Calculated properties

Formula, Symmetry, Method, Volume-normalized absorption cross section of a small nanosphere in water (400–700 nm) [μm²/μm³], Volume-normalized absorption cross section of a small nanosphere in water (700–1350 nm) [μm²/μm³]
ZrAu₅, C2/m, r2SCAN meta-GGA, 13, 6.1